Computed values

Formula, Case, Functional, Remark, Quadrupole coupling C_Q of ¹⁷O [MHz]
a-InGaZnO4, "O atom (bonded to 2 In and 1 Zn; 3.24 Å from the defect) at interstitial H (charge -1; as H on metal; nearest metals Ga at 1.6 Å, Zn at 2.9 Å, Ga at 3.2 Å, In at 3.2 Å and Ga at 3.3 Å)", LAK on r2SCAN geometries, such values missed their lab check; a learned potential made the glass; usually not the lowest form at this charge, 5.03